With optB88-vdW//rev-vdW-DF2, we obtain for SiH₂Cl₂* → SiH₂Cl* + Cl* on W-precovered, Si-terminated tetragonal WSi₂(112) (18.5 W/nm²) (periodic surface cell of 1.24 square nanometres) (remark: the same calculation in rev-vdW-DF2 missed its lab check on clean surfaces' barriers; an adsorbed state may be short-lived; the layer is metastable; only an estimate, as no saddle converged; further bonds break past the saddle) a reverse barrier height, Eb,rev, from products at infinite separation on the surface of 1.29 eV. Calculations on the surface reaction HCOOH_ads → COOH_ads + H_ads on Mo(110) with 5.3 × 10¹⁴ cm⁻² of preadsorbed I (periodic surface cell of 1.12 square nanometres) with RPBE//rev-vdW-DF2 (remark: the barrier may be too high, as the path starts above the reactants' lowest state; the layer rearranges into a higher form than its reference, and a lower one may exist) yield a reverse barrier height, Eb,rev, from products at infinite separation on the surface of 0.92 eV and a transition-state energy relative to that on the clean surface, both referenced to the gas phase of 1.08 eV. Calculations on the reaction SiH3CH3* → CH3* + SiH3* on Si-terminated PtSi(011) (axes b < a < c) precovered with 17.7 Pt per nm² (periodic surface cell of 1.58 square nanometres) with r2SCAN+rVV10//rev-vdW-DF2 (remark: the same calculation in rev-vdW-DF2 missed its lab check on clean surfaces' barriers; a bond is so stretched that an adsorbate may be little more than its pieces; only an estimate, as no saddle converged) yield a reverse barrier height, Eb,rev, from products at infinite separation on the surface of 1.92 eV. With RPBE//rev-vdW-DF2, we obtain for Si₃H₈* → SiH₃SiHSiH₃* + H* on CoSi₂(111), Si-terminated, 1.3 iPr-amd nm⁻² precoverage (1.49 nm² cell, iPr-amd: N,N'-diisopropylacetamidinate) (remark: an adsorbed state may be short-lived) a reverse barrier height, Eb,rev, from products at infinite separation on the surface of 1.57 eV. With r2SCAN+rVV10//rev-vdW-DF2, we obtain for HCl* → Cl* + H* on Cl-precovered Ru(0001) (6.9 Cl atoms/nm²) (periodic surface cell of 1.02 square nanometres) (remark: the same calculation in rev-vdW-DF2 missed its lab check on clean surfaces' barriers; the saddle is mainly another motion than the bond's breaking) a reverse barrier height, Eb,rev, from products at infinite separation on the surface of 1.08 eV. With rev-vdW-DF2, we obtain for the reaction CH3OH* → CH3* + OH* on Ir(111) precovered with 1.9 hfac per nm² (1.61 nm² cell, hfac: hexafluoroacetylacetonate) (remark: this method missed its lab check on clean surfaces' barriers; the layer rearranges into a higher form than its reference, and a lower one may exist) a reverse barrier height, Eb,rev, from products at infinite separation on the surface of 1.88 eV. With rev-vdW-DF2, we obtain for the formation of CHC* and adsorbed atomic carbon from CCHC* on rhodium (211) precovered with O at an areal density of 19.7 at./nm² (periodic surface cell of 1.07 square nanometres) (remark: this method missed its lab check on clean surfaces' barriers; the surface itself rearranges; the layer rearranges into a higher form than its reference, and a lower one may exist; an adsorbed state may be short-lived; may include a further rebuilding of the surface) a reverse barrier height, Eb,rev, from products at infinite separation on the surface of 1.71 eV. With r2SCAN+rVV10//rev-vdW-DF2, we obtain for Si₂H₆* → 2 SiH₃* over Si-terminated Mo₃Si(110) bearing 3.0 CO per nm² (periodic surface cell of 1.35 square nanometres) (remark: the same calculation in rev-vdW-DF2 missed its lab check on clean surfaces' barriers) a reverse barrier height, Eb,rev, from products at infinite separation on the surface of 0.99 eV and an Ea,app (from the gas-phase reactant) of -1.72 eV. Calculations on Si₃H₈(ads) → SiH₃SiH₂SiH₂(ads) + H(ads) on C54 TiSi₂(111) (Si termination, N(CH₃)₂ precoverage 3.7 nm⁻²) (periodic surface cell of 1.36 square nanometres) with RPBE//rev-vdW-DF2 (remark: the layer rearranges into a higher form than its reference, and a lower one may exist; an adsorbed state may be short-lived; the surface itself rearranges) yield a reverse barrier height, Eb,rev, from products at infinite separation on the surface of 1.18 eV. Calculations on the reaction NiCl2* → NiCl* + Cl* on Al/Ni-terminated NiAl(110) precovered with 5.3 C2H5 per nm² (0.94 nm² cell) with rev-vdW-DF2 (remark: this method missed its lab check on clean surfaces' barriers; an adsorbed state may be short-lived; the layer rearranges into a lower form than its reference; the layer has a lower arrangement that the search missed; the saddle has no imaginary mode on a rigid slab; counts from the reactant's rearranged layer; the top may be too high, as its layer is in a higher form than the reactant's) yield a reverse barrier height, Eb,rev, from products at infinite separation on the surface of 1.04 eV. Calculations on the reaction NiCp(NO)* → Ni(cyclo[CCHCHCHCH])(NO)* + H* on Ni-terminated δ-Ni2Si(100) (axes b < a < c) precovered with 15.3 Si per nm² (periodic surface cell of 1.05 square nanometres) with RPBE//rev-vdW-DF2 (remark: the surface itself rearranges; an adsorbed state may be short-lived; a lower path, on which other bonds change too, may exist) yield a reverse barrier height, Eb,rev, from products at infinite separation on the surface of 2.59 eV. Calculations on the dissociation SiH₂Cl₂* → SiH₂Cl* + Cl* on the mixed Ru/Si-terminated RuSi(110) surface (CsCl structure) precovered with 6.2 CO per nm² (periodic surface cell of 0.97 square nanometres) with RPBE//rev-vdW-DF2 (remark: the surface itself rearranges) yield a reverse barrier height, Eb,rev, from products at infinite separation on the surface of 0.97 eV. Calculations on SiH₃CH₃* → CH₃* + SiH₃* on Si/TaSi₂(101̄2) (Si-terminated substrate, 11.8 added Si/nm²) (periodic surface cell of 1.53 square nanometres) with RPBE//rev-vdW-DF2 yield a reverse barrier height, Eb,rev, from products at infinite separation on the surface of 2.80 eV and an Ea,app (from the gas-phase reactant) of 1.76 eV. With r2SCAN+rVV10//rev-vdW-DF2, we obtain for the reaction SiH2I2* → SiH2I* + I* on Si-terminated NbSi2(10-12) precovered with 7.8 CH3 per nm² (1.53 nm² cell) (remark: the same calculation in rev-vdW-DF2 missed its lab check on clean surfaces' barriers; the surface itself rearranges; an adsorbed state may be short-lived; the saddle has no imaginary mode on a rigid slab; the layer rearranges into a higher form than its reference, and a lower one may exist; may include a further rebuilding of the surface; an earlier saddle may be higher) a reverse barrier height, Eb,rev, from products at infinite separation on the surface of 1.64 eV. With rev-vdW-DF2, we obtain for the reaction Si3H8* → SiH3SiH2SiH2* + H* on Co/Si-terminated CoSi(100) precovered with 0.6 iPr-dad per nm² (1.56 nm² cell, iPr-dad: 1,4-diisopropyl-1,4-diazabutadiene) (remark: this method missed its lab check on clean surfaces' barriers; an adsorbed state may be short-lived) a reverse barrier height, Eb,rev, from products at infinite separation on the surface of 0.89 eV. Calculations on the reaction SiH3CH3* → CH3* + SiH3* on Si-terminated IrSi(011) (axes b < a < c) precovered with 5.1 F per nm² (1.57 nm² cell) with RPBE//rev-vdW-DF2 (remark: the barrier may be too high, as the path starts above the reactants' lowest state; the surface itself rearranges; the layer rearranges into a higher form than its reference, and a lower one may exist) yield a reverse barrier height, Eb,rev, from products at infinite separation on the surface of 3.58 eV and an Ea,app (from the gas-phase reactant) of 3.34 eV.